DFT results

[DFT-HSE06] As-vacancy defect close to the Al₂O₃-on-InAs(001) interface (InAs termination: In), 2.0 Å into InAs from interface 1 (cation-terminated top (001) face of InAs, in contact with Al₂O₃) (remark: one site in one model; one charge is only metastable; a nearby site is lower; a lower state of another sort isn't counted; includes a wider rearrangement of the stack; the defect moves or rebonds away from this site; this method missed its lab check): +1/0 trap level above the InAs valence band edge = 1.11 eV, +1/-1 trap level above the InAs valence band edge = 1.07 eV